formula, space group, system, method, remark, result
ordered ThSi0.5Ge0.5, "Pmc2_1, no. 26", "neutral Ge self-interstitial (Ge_i), 32-atom cell, from the pure elements", PET-OMat-S (machine-learned potential), -, defect formation enthalpy ΔHf 2.1 eV
CdNiPt2, "C2/m, no. 12", "(010) face, 5.5 Å film", LDA, -, computed band-gap energy 0.0 eV
Heusler AlRu2Nb, -, -, r2SCAN, -, density of states N(E) averaged over approximately EF ± 0.4 eV 0.068 states/eV per atom
Sc2AlInO6, Cm, -, PBEsol, -, direction-averaged hole mass mh (harmonic mean) 2.157 mₑ
TaSi, "P6_3/mmc, no. 194", "(0001) face, 14.8 Å film", PBE, doubtful, density of states N(E) averaged over approximately EF ± 0.2 eV 0.614 states/eV per atom
PbGe2SeTe2, P3m1, "neutral Ge-on-Pb antisite, 24-atom cell, from the pure elements", PBEsol, -, defect formation enthalpy ΔHf 0.5 eV
ordered Sn0.5Ge0.5O2, "Cmmm, no. 65", "(010) face, 13.1 Å film", LDA, -, E_vac − E_CBM 6.8 eV
ordered Hf0.6Zr0.4N, "R-3m, no. 166", "neutral vacancy on the Zr sublattice (V_Zr), 30-atom cell", r2SCAN, -, average displacement of first-nearest-neighbor atoms away from the defect site 0.056 Å; displacement d_max of the most displaced host atom 0.080 Å